Compound	Space group	System	Theory	Result
K3Sc3NpTe8	R-3m	237Np Mössbauer spectrum	r2SCAN+rVV10	isomer shift at Np nuclei (NpAl₂ standard) 3 mm/s
Cs2GaBSe4	C2	-	r2SCAN+rVV10	hole effective mass at 11° from the c* axis 1.1 m_0; hole effective mass mh* at 11° from [100] 1.4 m_0
La2Sc4Ge3O2	I4/mmm	-	r2SCAN meta-GGA	lightness (L*) 70; a* -1; b* 2; chroma C* 2
MnMgBaF₇	P2₁/c, No. 14	-	r2SCAN+U	effective density of states in the valence band at 300 K 7.4e+20 cm^-3; VB1–VB2 splitting in the spin channel of the VBM 0.00 eV; energy offset to the valence-band maximum of the other spin channel 1.63 eV